Computed values

- Sn<sub>5</sub>Ge<sub>10</sub>Pb [P3m1]: PBEsol average volume per atom 27.4 Å3/atom